[r2SCAN] near-interface Ge dangling bond with three Ge back-bonds at SiO2/Ge(001), 1.1 Å into the Ge from interface 2, total charge 0, reaction: Ge• + H2O → Ge-OH + H (remark: one path at one site in one model; the released atom ends up bonded, not free; a higher saddle may be missing; not checked against measurements): ETS relative to neutral DB + H2O(g) = 1.26 eV